Calculated properties

With LDA, we obtain for trigonal ruthenium iridium lead oxide (RuIrPbO$_6$) (space group P312) (under an applied pressure of 8 GPa) a calculated band gap of 0.00 eV.